DFT results

CaGe (Cmcm, orthorhombic) was studied in PET-OMAD-S (machine-learned potential), where its shear modulus (VRH average) equals 34.94 GPa, its VRH Young's modulus equals 84.17 GPa, its νH equals 0.205, its polycrystalline longitudinal sound velocity equals 4.910 km s⁻¹, its isotropic aggregate VS equals 2.992 km s⁻¹ and its Debye temperature ΘD from the average sound velocity equals 341.2 K.